DFT results

Within r²SCAN+DMFT at 600 K, MgAl₄V₃B₄O₁₆ (space group P2₁/m) (double counting: following, bands: r2scan, kelvin: 600) is found to have a magnetic-ion character at the poorer band edge in DMFT, set to 0 if gapless or if a wide band determines the gap of 91 %.